formula & symmetry & theory & result \\
\hline
orthorhombic Ca$_3$Pd$_3$Ga$_2$ intermetallic & Cmcm & r2SCAN & average Bader charge of Ca 1.37 e; average Bader charge of Pd -1.30 e; average Bader charge of Ga -0.10 e \\
SrCu3Hf4O12 & Im-3 & r2SCAN shifted to the HSE06 gap & long-wavelength refractive index 2.04; optical dielectric constant 4.17; index of refraction at 589 nm 2.09; Abbe number 32; absorption threshold for vertical transitions at α = 1 μm⁻¹ 4.01 eV; computed offset of the absorption onset above the band gap 0.22 eV \\
GdSI & Pmmn & r2SCAN+rVV10 shifted to the HSE06 gap & absorption threshold for vertical transitions at α = 1 μm⁻¹ 3.73 eV; computed offset of the absorption onset above the band gap 0.20 eV; absorption threshold for vertical transitions at α = 10 μm⁻¹ 3.87 eV; absorption coefficient at 589 nm from direct transitions 0.00 per μm; photovoltaic efficiency limit of a 0.5 μm film from direct optical transitions 0.5 % \\
Mg2Au3Zn & P4/mmm & r2SCAN & ε$_1$ at 633 nm -31; ε$_2$ at 633 nm 22 \\
triclinic Fe$_5$(TeO$_3$)$_6$Cl$_2$ & P1 & HSE06 & computed lowest direct bandgap 1.25 eV; computed band-gap energy (incl. SOC) 1.16 eV \\
C14H19NO4 & P-1 & r2SCAN+rVV10 & formation energy relative to the convex hull 262 meV/atom; crystal binding energy relative to isolated atoms 4.62 eV atom⁻¹; calculated density 1.39 g/cc \\
tetragonal ScSn intermetallic & I4$_1$/amd & r2SCAN & average imaginary part of the interband relative permittivity (800–2500 nm) 24 \\
Co4RhPd & F-43m & r2SCAN & electric field gradient (EFG) V$_{zz}$ at cobalt nuclei -5.75 ×10²¹ V/m²; asymmetry parameter of the electric field gradient at Co 0.00; size of the Co NMR quadrupolar coupling C$_Q$ 58.4 MHz; position of the highest-frequency peak in the cobalt NQR spectrum 12.5 MHz; electric field gradient (EFG) V$_{zz}$ at rhodium nuclei 0.00 ×10²¹ V/m²; electric field gradient (EFG) V$_{zz}$ at palladium nuclei 0.00 ×10²¹ V/m² \\